According to LDA, TiNiAl<sub>4</sub> (P-1) (remark: doubtful: it includes the strain energy of another functional's geometry) has an energy relative to the F222 order of -107.0 meV/atom.